Computed values

PBEsol predicts that C1 Cs1 F1 O3 Sr1 (P-6m2, hexagonal) (+1.5% equibiaxial strain in (11-20), other strain components zero) (remark: without LO-TO splitting) has a highest Γ-point phonon frequency of 1429 1/cm.